polar orthorhombic (Pca21) HfO2 with Ti on 6.25% of the cation sites, stress-free, one quasi-random Hf30Ti2O64 cell; r2SCAN; average low-frequency dielectric constant at constant strain: 24.1; static dielectric constant for E ∥ a (long axis), clamped cell: 20.9; strain-clamped static dielectric constant ε_bb: 26.4; κ along the polar axis c (static, fixed strain): 24.9
Al substituting for Sc at the coincidence interface of Al3Sc(111) with Si-terminated 3C-SiC(111), SiC strained 4.1% and 4.1% to fit a 4:13 surface-cell match at 13.9°, antisite density one per 1.16 nm²; r2SCAN (remark: not checked against measurements; an idealized interface, with no sites tried inside the SiC; the conductor would break within itself first); fracture-surface segregation energy of an antisite atom in Al₃Sc, from a bulk substitutional site to the Al₃Sc fracture surface, negative if bound: -0.96 eV
pristine Ru(0001), reaction [C6H17N2Si]* + MoO2Cl2 → Cl* + [C6H17N2Si]MoO2Cl* at a full inhibitor layer of bis(dimethylamino)dimethylsilane (bound by SiMe2(NMe2)2 → SiC6H17N2* + ½ H2; 1.9 per nm²), lateral cell area: 1.57 nm²; r2SCAN+rVV10 (remark: not checked against measurements; from a constrained structure, not a true saddle); apparent activation energy relative to the separated reactants: -0.25 eV
amorphous mixed oxide of indium, gallium and zinc in the atomic proportions 3:1:1, Zn atom (bonded to 4 O; to 5 O without the defect; 3.68 Å from the defect) at interstitial H (charge -1; as H on metal; nearest metals In at 1.8 Å, In at 2.2 Å, Ga at 2.9 Å, In at 3.0 Å and Zn at 3.7 Å); LAK on r2SCAN geometries (remark: such values missed their lab check; a learned potential made the glass; usually not the lowest form at this charge; includes a lasting rearrangement of the glass); ⁶⁷Zn quadrupole coupling C_Q (eQV_zz/h): 49.3 MHz